Computed values

WAlYO6 (P-31c), conduction electrons
functional: r²SCAN with spin–orbit coupling
highest power factor over relaxation time (300 K): 6.2 ×10¹⁰ W/(m K² s)
highest power factor over relaxation time (600 K): 14 ×10¹⁰ W/(m K² s)
highest power factor over relaxation time (900 K): 17 ×10¹⁰ W/(m K² s)

Ca3SbAs (Pmmn), conduction electrons
functional: HSE06 with spin–orbit coupling
highest power factor over relaxation time (with a coefficient of at least 100 microvolt per K, 300 K): 13 ×10¹⁰ W/(m K² s)

Al2Mg3N4 (C2/c), holes
functional: HSE06 with spin–orbit coupling
highest power factor over relaxation time (300 K): 15 ×10¹⁰ W/(m K² s)
highest power factor over relaxation time (600 K): 30 ×10¹⁰ W/(m K² s)
highest power factor over relaxation time (900 K): 41 ×10¹⁰ W/(m K² s)

C2H3CuN4S (P2_1/c), conduction electrons
functional: HSE06 with spin–orbit coupling
remark: The electrons are so heavy that they may hop rather than move in bands, which the calculation assumes
highest power factor over relaxation time (300 K): 8.4 ×10¹⁰ W/(m K² s)
highest power factor over relaxation time (600 K): 11 ×10¹⁰ W/(m K² s)
highest power factor over relaxation time (900 K): 10 ×10¹⁰ W/(m K² s)

MgBaSi (Pnma), holes
functional: r²SCAN with spin–orbit coupling
remark: The undoped crystal's own electrons and holes change the coefficient by 10 μV/K or more up to 10¹⁸ per cm³ at 300 K, up to 10¹⁹ at 600 K and up to 10²⁰ at 900 K, and the second set's often at heavier doping and lower temperature too. Those values hang on the gap, and on giving electrons and holes the same relaxation time. r2SCAN usually makes a gap too narrow. HSE06 gives these bands a gap of 0.37 eV
highest power factor over relaxation time (300 K): 18 ×10¹⁰ W/(m K² s)
highest power factor over relaxation time (600 K): 38 ×10¹⁰ W/(m K² s)
highest power factor over relaxation time (900 K): 53 ×10¹⁰ W/(m K² s)

AlSrH5 (Pbcm), holes
functional: r²SCAN with spin–orbit coupling
highest power factor over relaxation time (300 K): 25 ×10¹⁰ W/(m K² s)
highest power factor over relaxation time (600 K): 49 ×10¹⁰ W/(m K² s)
highest power factor over relaxation time (900 K): 62 ×10¹⁰ W/(m K² s)

SrCa2BN3 (P4/mmm), electrons
functional: HSE06 with spin–orbit coupling
highest power factor over relaxation time (300 K): 2.6 ×10¹⁰ W/(m K² s)
highest power factor over relaxation time (600 K): 6.9 ×10¹⁰ W/(m K² s)
highest power factor over relaxation time (900 K): 12 ×10¹⁰ W/(m K² s)

UY6O12 (R-3), conduction electrons
functional: HSE06 with spin–orbit coupling
remark: The electrons are so heavy that they may hop rather than move in bands, which the calculation assumes
highest power factor over relaxation time (300 K): 0.57 ×10¹⁰ W/(m K² s)
highest power factor over relaxation time (600 K): 0.30 ×10¹⁰ W/(m K² s)
highest power factor over relaxation time (900 K): 0.20 ×10¹⁰ W/(m K² s)

ZnCdS2 (Pna2_1), holes
functional: HSE06 with spin–orbit coupling
highest power factor over relaxation time (300 K): 11 ×10¹⁰ W/(m K² s)
highest power factor over relaxation time (600 K): 32 ×10¹⁰ W/(m K² s)
highest power factor over relaxation time (900 K): 52 ×10¹⁰ W/(m K² s)

Hf2Ni2AlSb (I-42d), holes
functional: HSE06 with spin–orbit coupling
highest power factor over relaxation time (300 K): 18 ×10¹⁰ W/(m K² s)
highest power factor over relaxation time (600 K): 42 ×10¹⁰ W/(m K² s)
highest power factor over relaxation time (900 K): 53 ×10¹⁰ W/(m K² s)

BaSn2O4H2 (P2_1/m), holes
functional: r²SCAN with spin–orbit coupling
highest power factor over relaxation time (300 K): 7.2 ×10¹⁰ W/(m K² s)
highest power factor over relaxation time (600 K): 14 ×10¹⁰ W/(m K² s)
highest power factor over relaxation time (900 K): 19 ×10¹⁰ W/(m K² s)

anti-ReO3 Cu3N, conduction electrons
functional: HSE06 with spin–orbit coupling
highest power factor over relaxation time (300 K): 11 ×10¹⁰ W/(m K² s)
highest power factor over relaxation time (600 K): 30 ×10¹⁰ W/(m K² s)
highest power factor over relaxation time (900 K): 54 ×10¹⁰ W/(m K² s)

In3AsP2 (Cc), conduction electrons
functional: HSE06 with spin–orbit coupling
highest power factor over relaxation time (300 K): 1.0 ×10¹⁰ W/(m K² s)
highest power factor over relaxation time (600 K): 2.7 ×10¹⁰ W/(m K² s)
highest power factor over relaxation time (900 K): 4.9 ×10¹⁰ W/(m K² s)

PdLaAs (P6_3/mmc), conduction electrons
functional: HSE06 with spin–orbit coupling
highest power factor over relaxation time (300 K): 5.5 ×10¹⁰ W/(m K² s)
highest power factor over relaxation time (600 K): 22 ×10¹⁰ W/(m K² s)
highest power factor over relaxation time (900 K): 30 ×10¹⁰ W/(m K² s)

Ba2CaO3 (P-3m1), holes
functional: HSE06 with spin–orbit coupling
highest power factor over relaxation time (300 K): 25 ×10¹⁰ W/(m K² s)
highest power factor over relaxation time (600 K): 43 ×10¹⁰ W/(m K² s)
highest power factor over relaxation time (900 K): 48 ×10¹⁰ W/(m K² s)

Ba(BF4)F (Pmn21), electrons
functional: HSE06 with spin–orbit coupling
highest power factor over relaxation time (300 K): 3.1 ×10¹⁰ W/(m K² s)
highest power factor over relaxation time (600 K): 8.5 ×10¹⁰ W/(m K² s)
highest power factor over relaxation time (900 K): 15 ×10¹⁰ W/(m K² s)

beta-Ag2Se, holes
functional: r²SCAN with spin–orbit coupling
remark: The undoped crystal's own electrons and holes change the coefficient by 10 μV/K or more up to 10²⁰ per cm³ at 300 K, up to 10²⁰ at 600 K and up to 10²¹ at 900 K, and the second set's often at heavier doping and lower temperature too. Those values, of which some even have their sign reversed, hang on the overlap, and on giving electrons and holes the same relaxation time. r2SCAN can close a real gap. HSE06 gives these bands no gap
highest power factor over relaxation time (300 K): 9.4 ×10¹⁰ W/(m K² s)
highest power factor over relaxation time (600 K): 31 ×10¹⁰ W/(m K² s)
highest power factor over relaxation time (900 K): 43 ×10¹⁰ W/(m K² s)

ScP3O9 (Cc), holes
functional: HSE06 with spin–orbit coupling
remark: The holes are so heavy that they may hop rather than move in bands, which the calculation assumes
highest power factor over relaxation time (300 K): 8.9 ×10¹⁰ W/(m K² s)
highest power factor over relaxation time (600 K): 8.3 ×10¹⁰ W/(m K² s)
highest power factor over relaxation time (900 K): 7.5 ×10¹⁰ W/(m K² s)

BiAgK2 (Cmcm), holes
functional: r²SCAN with spin–orbit coupling
remark: The undoped crystal's own electrons and holes change the coefficient by 10 μV/K or more up to 10¹⁸ per cm³ at 900 K, and the second set's often at heavier doping and lower temperature too. Those values hang on the gap, and on giving electrons and holes the same relaxation time. r2SCAN usually makes a gap too narrow. HSE06 gives these bands a gap of 1.12 eV
highest power factor over relaxation time (300 K): 19 ×10¹⁰ W/(m K² s)
highest power factor over relaxation time (600 K): 32 ×10¹⁰ W/(m K² s)
highest power factor over relaxation time (900 K): 40 ×10¹⁰ W/(m K² s)

AgAsSe3F6 (C2/m), holes
functional: HSE06 with spin–orbit coupling
highest power factor over relaxation time (300 K): 5.7 ×10¹⁰ W/(m K² s)
highest power factor over relaxation time (600 K): 9.0 ×10¹⁰ W/(m K² s)
highest power factor over relaxation time (900 K): 14 ×10¹⁰ W/(m K² s)

Sn2CdBeP4 (I-4), conduction electrons
functional: r²SCAN with spin–orbit coupling
highest power factor over relaxation time (with a coefficient of at least 100 microvolt per K, 300 K): 6.0 ×10¹⁰ W/(m K² s)
highest power factor over relaxation time (with a coefficient of at least 100 microvolt per K, 600 K): 38 ×10¹⁰ W/(m K² s)

Sr3Ti2O5F4 (I4/mmm), electrons
functional: HSE06 with spin–orbit coupling
highest power factor over relaxation time (300 K): 13 ×10¹⁰ W/(m K² s)
highest power factor over relaxation time (600 K): 37 ×10¹⁰ W/(m K² s)
highest power factor over relaxation time (900 K): 63 ×10¹⁰ W/(m K² s)

Al2AuCuO4 (P-6m2), holes
functional: HSE06 with spin–orbit coupling
highest power factor over relaxation time (300 K): 29 ×10¹⁰ W/(m K² s)
highest power factor over relaxation time (600 K): 55 ×10¹⁰ W/(m K² s)
highest power factor over relaxation time (900 K): 80 ×10¹⁰ W/(m K² s)

BiTeSe (C2/m), electrons
functional: HSE06 with spin–orbit coupling
highest power factor over relaxation time (with a coefficient of at least 100 microvolt per K, 300 K): 4.8 ×10¹⁰ W/(m K² s)

Sn2ZnCdAs4 (I-4), conduction electrons
functional: r²SCAN with spin–orbit coupling
remark: The undoped crystal's own electrons and holes change the coefficient by 10 μV/K or more up to 10¹⁸ per cm³ at 600 K and up to 10¹⁸ at 900 K, and the second set's often at heavier doping and lower temperature too. Those values hang on the gap, and on giving electrons and holes the same relaxation time. r2SCAN usually makes a gap too narrow. HSE06 gives these bands a gap of 0.45 eV
highest power factor over relaxation time (300 K): 0.43 ×10¹⁰ W/(m K² s)
highest power factor over relaxation time (600 K): 1.8 ×10¹⁰ W/(m K² s)
highest power factor over relaxation time (900 K): 5.4 ×10¹⁰ W/(m K² s)

VDyO4 (I4_1/amd), holes
functional: r²SCAN with spin–orbit coupling
highest power factor over relaxation time (300 K): 16 ×10¹⁰ W/(m K² s)
highest power factor over relaxation time (600 K): 40 ×10¹⁰ W/(m K² s)
highest power factor over relaxation time (900 K): 54 ×10¹⁰ W/(m K² s)

SnMgAg2S4 (P-42m), holes
functional: r²SCAN with spin–orbit coupling
remark: The undoped crystal's own electrons and holes change the coefficient by 10 μV/K or more up to 10¹⁹ per cm³ at 900 K, and the second set's often at heavier doping and lower temperature too. Those values hang on the gap, and on giving electrons and holes the same relaxation time. r2SCAN usually makes a gap too narrow. HSE06 gives these bands a gap of 1.58 eV
highest power factor over relaxation time (with a coefficient of at least 100 microvolt per K, 300 K): 15 ×10¹⁰ W/(m K² s)

AgBaSF (P4/nmm), holes
functional: HSE06 with spin–orbit coupling
highest power factor over relaxation time (300 K): 15 ×10¹⁰ W/(m K² s)
highest power factor over relaxation time (600 K): 27 ×10¹⁰ W/(m K² s)
highest power factor over relaxation time (900 K): 35 ×10¹⁰ W/(m K² s)

Au2K2P2Se6 (C2/m), holes
functional: r²SCAN with spin–orbit coupling
remark: The undoped crystal's own electrons and holes change the coefficient by 10 μV/K or more up to 10¹⁸ per cm³ at 900 K, and the second set's often at heavier doping and lower temperature too. Those values hang on the gap, and on giving electrons and holes the same relaxation time. r2SCAN usually makes a gap too narrow. HSE06 gives these bands a gap of 1.74 eV
highest power factor over relaxation time (300 K): 11 ×10¹⁰ W/(m K² s)
highest power factor over relaxation time (600 K): 21 ×10¹⁰ W/(m K² s)
highest power factor over relaxation time (900 K): 28 ×10¹⁰ W/(m K² s)

NaBa2ReO6 (Fm-3m), holes
functional: r²SCAN with spin–orbit coupling
highest power factor over relaxation time (300 K): 34 ×10¹⁰ W/(m K² s)
highest power factor over relaxation time (600 K): 50 ×10¹⁰ W/(m K² s)
highest power factor over relaxation time (900 K): 53 ×10¹⁰ W/(m K² s)

Si5O(PO4)6 (R-3), holes
functional: HSE06 with spin–orbit coupling
remark: The holes are so heavy that they may hop rather than move in bands, which the calculation assumes
highest power factor over relaxation time (300 K): 8.5 ×10¹⁰ W/(m K² s)
highest power factor over relaxation time (600 K): 9.2 ×10¹⁰ W/(m K² s)
highest power factor over relaxation time (900 K): 9.0 ×10¹⁰ W/(m K² s)

Rh2O3(II)-type Al2O3, holes
functional: r²SCAN with spin–orbit coupling
highest power factor over relaxation time (300 K): 11 ×10¹⁰ W/(m K² s)
highest power factor over relaxation time (600 K): 26 ×10¹⁰ W/(m K² s)
highest power factor over relaxation time (900 K): 31 ×10¹⁰ W/(m K² s)